First-principles data

| formula | case | method | remark | result |
|---|---|---|---|---|
| InGaZnO4 with an amorphous structure | Ga atom (bonded to 4 O; 2.84 Å from the defect) at an O vacancy (charge 0; the missing O was bonded to 2 Ga and 1 Zn; nearest metals Ga at 1.1 Å, Zn at 2.1 Å, Ga at 2.8 Å, Ga at 3.0 Å and Ga at 3.2 Å) | HSE06 on r2SCAN geometries | such values missed their lab check; a learned potential made the glass | ⁷¹Ga QCC (C_Q) 30.4 MHz |
| zinc oxide | substitutional As on the O site, charge 0, spin 1/2, about Cs symmetry, nucleus: O with 4 Zn at 1.97 to 1.99 Å, 3.33 Å from the atom with the most spin, mean of 2 alike | hybrid DFT (HSE06) | - | oxygen-17 hyperfine interaction tensor eigenvalue closest to zero -8.77 MHz; intermediate-magnitude principal value of the ¹⁷O hyperfine tensor -8.95 MHz; ¹⁷O principal hyperfine coupling constant (largest in magnitude) -24.9 MHz; core-polarisation term of the isotropic ¹⁷O HFCC 4.35 MHz |
| the gas-phase dissociation PMe2(NHMe)⁺ → PMe(NHMe)⁺ + CH3 | - | ωB97M-V//ωB97X-D3(BJ) | not checked against measurements | ΔE_diss(0 K) 1.97 eV |
| isolated Pd⁰–Re⁰ atom pair | lowest electronic state found, relative to the separate atoms | scalar-relativistic MP2 | not checked against measurements; lacks spin-orbit coupling, which matters here; less sure, as one determinant describes the pair poorly | E_int at R = 1.8 Å 3.790 eV; E_int at R = 2 Å 0.244 eV |
| polar orthorhombic (Pca21) ZrO2 with N on 1.56% of the anion sites and F on 1.56% of the anion sites | stress-free, Zr32O62NF cell | DFT (LDA) | - | average low-frequency dielectric constant at constant strain 24.3; static dielectric tensor component ε11 at fixed strain, with 1 along the long axis a 21.2; clamped static relative permittivity along b 26.2; static k value along the polar c axis at fixed strain 25.5 |
| amorphous In-Ga oxide (In:Ga = 1:1) | In atom (bonded to 6 O; 3.89 Å from the defect) at an O vacancy (charge 0; the missing O was bonded to 3 In and 1 Ga; nearest metals Ga at 1.8 Å, In at 1.8 Å, In at 2.2 Å, In at 2.5 Å and Ga at 3.3 Å) | DFT (r2SCAN) | such values missed their lab check, which had only other elements; a learned potential made the glass | ¹¹⁵In quadrupolar coupling constant C_Q -183 MHz; electric-field-gradient (EFG) asymmetry η 0.32 |
| amorphous In-Ga-Zn oxide (In:Ga:Zn = 1:3:2) | Ga atom (bonded to 5 O; to 6 O without the defect; 2.22 Å from the defect) at an O vacancy holding one H (charge -1; as H on metal; the missing O was bonded to 2 Ga and 1 Zn; nearest metals Zn at 1.2 Å, Ga at 1.8 Å, Ga at 2.2 Å, Zn at 3.1 Å and Zn at 3.6 Å) | DFT (r2SCAN) | not checked against measurements; a learned potential made the glass; metals trap two of the electrons, and in HSE06 such forms are almost never as stable as charge +1; includes a lasting rearrangement of the glass; without the cell's charged background, about 0.2 eV higher per unit of positive charge; with the core hole its sign may differ | initial-state Ga 1s binding energy relative to the average for gallium in the defect-free film -0.02 eV; change in the atom's initial-state Ga 1s binding energy on introducing the defect -0.06 eV |
| bare W(110) slab | reaction [C4H9N]H* + HfCl4 → [C4H9N]HfCl3* + HCl at a full inhibitor layer of butylamine (bound by BuNH2 → C4H10N* + ½ H2; 6.1 per nm²), less one molecule per cell,, 1.48 nm² cell | rev-vdW-DF2//r2SCAN+rVV10 | not checked against measurements; the separated products may be too high | net reaction energy with reactants and products at infinite separation 1.46 eV |